Simulation summary

- tetragonal Li6RhBr8 (#139): r2SCAN theoretical density 3.99 g cm⁻³, formation energy with respect to competing phases 45 meV per atom, cohesive energy (E_coh) 3.16 eV per atom